| Formula | Symmetry | System | Method | Remark | net unpaired spin inside the atomic Voronoi polyhedron [electrons] |
|---|---|---|---|---|---|
| monoclinic HfO2 | P21/c | In on Hf's site next to interstitial H, charge -1, spin 1/2, about C1 symmetry, nucleus: Hf with 7 O at 2.04 to 2.26 Å, 5.65 Å from the atom with the most spin | r²SCAN on HSE06 geometries | this charge is never the stable one | 0.011 |